Simulation summary

PBEsol run on AuRbSeTe₂ (C2/c) (remark: without LO-TO splitting) finished: highest phonon wavenumber at q = 0 (without LO–TO splitting) = 190 cm⁻¹
PBEsol run on V₂YLaO₈ (I4̄), (100) biaxial strain, ε = -2% (remark: without LO-TO splitting) finished: highest phonon wavenumber at q = 0 (without LO–TO splitting) = 845 cm⁻¹
PBEsol run on CuSbS (Pnma) (remark: without LO-TO splitting) finished: highest phonon wavenumber at q = 0 (without LO–TO splitting) = 328 cm⁻¹
PET-OMAD-S (machine-learned potential) run on PbSnSi₂O₈ (Cmm2) (remark: without LO-TO splitting) finished: highest phonon wavenumber at q = 0 (without LO–TO splitting) = 811 cm⁻¹
HSE06 run on Ga₂Ni₂YC (P4/mmm) (remark: without LO-TO splitting) finished: highest phonon wavenumber at q = 0 (without LO–TO splitting) = 408 cm⁻¹
PET-OMAD-S (machine-learned potential) run on IrTaHf₂O₈ (Cmm2) (remark: without LO-TO splitting) finished: highest phonon wavenumber at q = 0 (without LO–TO splitting) = 784 cm⁻¹
SevenNet-0 (machine-learned potential) run on Si2SnGe (Cc), -2% uniaxial strain along [001] (remark: without LO-TO splitting) finished: highest phonon wavenumber at q = 0 (without LO–TO splitting) = 438 cm⁻¹
HSE06 run on Ti2N2O (C2/m) (remark: without LO-TO splitting) finished: highest phonon wavenumber at q = 0 (without LO–TO splitting) = 716 cm⁻¹
PET-OMat-S (machine-learned potential) run on Mn2CoGe (F-43m), -3% biaxial strain in the (001) plane, other dimensions held (remark: without LO-TO splitting) finished: highest phonon wavenumber at q = 0 (without LO–TO splitting) = 293 cm⁻¹
r2SCAN run on Al₃In₂N₅ (I4̄m2) (remark: without LO-TO splitting) finished: highest phonon wavenumber at q = 0 (without LO–TO splitting) = 777 cm⁻¹
PBEsol run on Al₇Sb (P6̄m2) (remark: without LO-TO splitting) finished: highest phonon wavenumber at q = 0 (without LO–TO splitting) = 277 cm⁻¹
PET-OMat-S (machine-learned potential) run on CoMn (Pmma), (001) biaxial strain, ε = -0.5% (remark: without LO-TO splitting) finished: highest phonon wavenumber at q = 0 (without LO–TO splitting) = 301 cm⁻¹